DFT results

* RbB2F7 (space group #5): r2SCAN+rVV10 calculated energy band gap 9.09 eV
* β-antimony sesquioxide: an optimally tuned hybrid with spin-orbit coupling calculated energy band gap 3.14 eV [observed: optical gap 3.3 eV (orthorhombic)]
* sodium nickel oxide Na2NiO2 (space group #71): HSE06 calculated energy band gap 3.30 eV
* PdP4S4 (space group #86): r2SCAN+rVV10 calculated energy band gap 0.00 eV
* lithium silicide LiSi8 (space group #44): r2SCAN calculated energy band gap 0.00 eV
* cesium rubidium magnesium hydride CsRbMg2H6 (space group #225): r2SCAN calculated energy band gap 2.68 eV
* In3Ta3O6(BO3)2 (space group #157): r2SCAN+rVV10 calculated energy band gap 1.78 eV
* Ba3WO5Cl2 (space group #44): r2SCAN calculated energy band gap 3.94 eV
* BaCaS2 (space group R-3m): HSE06 calculated energy band gap 3.06 eV
* W-Re compound WRe (space group #221): r2SCAN calculated energy band gap 0.00 eV
* lithium mercury oxide LiHgO (space group #12): rev-vdW-DF2 calculated energy band gap 1.45 eV
* KCa(CO3)F (space group P-6m2): HSE06 calculated energy band gap 6.17 eV
* Pb3O2(CO3) (space group #33): r2SCAN+rVV10 calculated energy band gap 2.87 eV
* Cu3NbSe3S (space group #160): r2SCAN calculated energy band gap 1.57 eV
* lead lutetium copper selenide PbLuCuSe3 (space group #63): HSE06 calculated energy band gap 1.89 eV
* Li2MgZnSb2 (space group I-42d): rev-vdW-DF2 calculated energy band gap 1.08 eV